Calculated properties

Bi2HgO4 (space group C2/m)
functional: r2SCAN+rVV10
formation energy: -0.98 eV/atom

Mg2Sn3Se8 (space group P2/c)
functional: r2SCAN+rVV10
formation energy: -0.71 eV/atom

ordered CuI$_{0.5}$Br$_{0.5}$ (space group I$\bar{4}$2d)
functional: r2SCAN+rVV10
formation energy: -0.23 eV/atom

CaCuO2 (space group P4/mmm)
functional: HSE06
formation energy: -1.84 eV/atom

BLa$_2$N$_3$ (space group C2/m)
functional: PBEsol
formation energy: -1.27 eV/atom

Al$_{13}$NaTe$_{20}$Zn (space group P1)
functional: r2SCAN
formation energy: -0.59 eV/atom

GeMoNa$_2$O$_6$ (space group P$\bar{3}$1c)
functional: r2SCAN
formation energy: -2.00 eV/atom

ordered Mg$_{0.2}$Zn$_{0.8}$O (space group I$\bar{4}$m2)
functional: HSE06
formation energy: -1.76 eV/atom